First-principles data

Task: estimate the RPBE//rev-vdW-DF2 result for (CH3)2NNH2* dissociation into N(CH3)2* and NH2* on Ru(0001) with 2.0 preadsorbed CH2CHCHCH2 per nm² (lateral cell area: 1.02 nm²) (remark: the reactant is unbound in this method, so this means little).
Answer: activation barrier from the adsorbed reactant 0.30 eV

Q: What does optB88-vdW//rev-vdW-DF2 give for the reaction Al(CH2CHCH2)(CH3)* → Al(CH2CHCH2)* + CH3* on Al-terminated NiAl(100) (remark: the same calculation in rev-vdW-DF2 missed its lab check)?
A: The activation barrier from the adsorbed reactant is 0.49 eV.

Task: estimate the r2SCAN+rVV10//rev-vdW-DF2 result for H2O(a) → OH(a) + H(a) on the Rh(211) surface with a preadsorbed chlorine density of 5.6 atoms/nm² (lateral cell area: 1.07 nm²) (remark: the same calculation in rev-vdW-DF2 missed its lab check on clean surfaces' barriers; the slab's lower magnetic state isn't used).
Answer: activation barrier from the adsorbed reactant 1.23 eV, reverse activation barrier from the separately adsorbed products 0.80 eV, energy of the transition state relative to the gas-phase reactant 0.31 eV and energy of the transition state less that on the clean surface, both relative to the gas 0.46 eV

Q: What does r2SCAN+rVV10//rev-vdW-DF2 give for the reaction RhCl3* → RhCl2* + Cl* on Si-terminated MnP-type RhSi(011) (axes b < a < c) precovered with 7.6 Cl per nm² (lateral cell area: 1.58 nm²) (remark: the same calculation in rev-vdW-DF2 missed its lab check on clean surfaces' barriers; the layer rearranges into a higher form than its reference, and a lower one may exist; an adsorbed state may be short-lived)?
A: The activation barrier from the adsorbed reactant is 0.19 eV.

Q: What does r2SCAN+rVV10//rev-vdW-DF2 give for the surface reaction SiH3CH3* → SiH2CH3* + H* on the (110) face of CsCl-type RuSi with mixed Ru–Si termination and 2.1 preadsorbed C(CH2)3 per nm² (0.97 nm² cell, tmm: trimethylenemethane) (remark: the same calculation in rev-vdW-DF2 missed its lab check on clean surfaces' barriers; it may split as it lands)?
A: The activation barrier from the adsorbed reactant is 0.53 eV.

Q: What does rev-vdW-DF2 give for the reaction SiCl4* → SiCl3* + Cl* on Si-terminated tetragonal WSi2(112) precovered with 12.1 O per nm² (1.24 nm² cell) (remark: this method missed its lab check on clean surfaces' barriers; the surface itself rearranges; the barrier may be too high, as the path starts above the reactants' lowest state; the layer rearranges into a higher form than its reference, and a lower one may exist; may include a further rebuilding of the surface; the barrier may be too low, as DFT didn't follow the whole path)?
A: The activation barrier from the adsorbed reactant is 2.08 eV.

Task: estimate the r2SCAN+rVV10//rev-vdW-DF2 result for the reaction Mo(CH2CHCH2)Cp(CO)2* → Mo(CH2CHCH2)(CO)2* + (Cp)* on Mo(321) (remark: the same calculation in rev-vdW-DF2 missed its lab check; an adsorbate's ring lies on the surface, and has nearly left its metal).
Answer: activation barrier from the adsorbed reactant 0.59 eV

Q: What does rev-vdW-DF2 give for the reaction SiH3N(CH3)2* → N(CH3)2* + SiH3* on Si-terminated tetragonal MoSi2(112) precovered with 8.1 CO per nm² (1.24 nm² cell) (remark: this method missed its lab check on clean surfaces' barriers; the surface itself rearranges; the layer rearranges into a lower form than its reference; the layer has a lower arrangement that the search missed; counts from the reactant's rearranged layer; the top may be too high, as its layer is in a higher form than the reactant's; may include a further rebuilding of the surface)?
A: The activation barrier from the adsorbed reactant is 2.33 eV.

Task: estimate the RPBE//rev-vdW-DF2 result for *CH3C(CH2)NH → *CH2C(CH2)NH + *H on the Hf/N-terminated HfN(100) facet.
Answer: activation barrier from the adsorbed reactant 1.28 eV

Task: estimate the optB88-vdW//rev-vdW-DF2 result for the reaction Co(tmeda)Cl2* → Co(CH3N(CH2)CH2CH2N(CH3)CH3)Cl2* + H* on Co/Si-terminated CoSi(100) precovered with 6.4 Cl per nm² (1.56 nm² cell, tmeda: tetramethylethylenediamine) (remark: the same calculation in rev-vdW-DF2 missed its lab check on clean surfaces' barriers; the barrier may be too low, as DFT didn't follow the whole path).
Answer: activation barrier from the adsorbed reactant 1.39 eV

Q: What does r2SCAN+rVV10//rev-vdW-DF2 give for the reaction Zr(Cp)* → Zr* + (Cp)* on Al-terminated D023-ZrAl3(110) (remark: the same calculation in rev-vdW-DF2 missed its lab check)?
A: The activation barrier from the adsorbed reactant is 2.71 eV.

Task: estimate the optB88-vdW//rev-vdW-DF2 result for the reaction SiH(CH3)3* → SiH(CH3)2* + CH3* on Ir(111) precovered with 7.8 Si per nm² (1.03 nm² cell) (remark: the same calculation in rev-vdW-DF2 missed its lab check on clean surfaces' barriers).
Answer: activation barrier from the adsorbed reactant 1.32 eV, energy of the transition state relative to the gas-phase reactant 0.82 eV and energy of the transition state less that on the clean surface, both relative to the gas 0.30 eV

Q: What does rev-vdW-DF2 give for the reaction AlH(CH3)2* → AlH(CH3)* + CH3* on Al-terminated Al3Ta(110) precovered with 17.2 Al per nm² (1.4 nm² cell) (remark: this method missed its lab check on clean surfaces' barriers; the barrier may be too high, as the path starts above the reactants' lowest state)?
A: The activation barrier from the adsorbed reactant is 0.39 eV, the energy of the transition state relative to the gas-phase reactant is -0.76 eV and the energy of the transition state less that on the clean surface, both relative to the gas is 0.43 eV.

Task: estimate the RPBE//rev-vdW-DF2 result for the surface reaction cyclo[CH(CH3)CH2CH2CH2CH2]* -> cyclo[C(CH3)CH2CH2CH2CH2]* + H* on Si-terminated ZrSi2(021) (cell setting with c < a < b) (remark: the reactant is unbound in this method, so this means little).
Answer: activation barrier from the adsorbed reactant 1.32 eV

Task: estimate the rev-vdW-DF2 result for the reaction Al(Me-amd)(CH3)* → Al(CH3)* + Me-amd* on Al/Cu-terminated η2-CuAl(001) (axes b < c < a) (Me-amd: N,N'-dimethylacetamidinate) (remark: this method missed its lab check; the saddle has no imaginary mode on a rigid slab).
Answer: activation barrier from the adsorbed reactant 1.02 eV

Q: What does rev-vdW-DF2 give for the reaction Ni(CO)4* → Ni(CO)3* + CO* on Ni-terminated δ-Ni2Si(100) (axes b < a < c) precovered with 3.8 CO per nm² (lateral cell area: 1.05 nm²) (remark: this method missed its lab check on clean surfaces' barriers; the layer rearranges into a higher form than its reference, and a lower one may exist; it may split as it lands; only an estimate, as no saddle converged)?
A: The activation barrier from the adsorbed reactant is 0.07 eV.